{"compound": "tetragonal CuNaTe", "space_group": "P4/nmm", "system": "(001) surface", "method": "r2SCAN meta-GGA", "ionization potential (IP) [eV]": 2.89}
{"compound": "orthorhombic lithium trisilicate", "space_group": "Pbcm", "method": "HSE06 hybrid DFT", "calculated smallest valence-to-conduction band separation at the same k-point [eV]": 7.25}